[MS0] Fe2As2SbP (#12): energy of mixing from FeAsP and FeAsSb in the P2/m structure = -11.54 meV/atom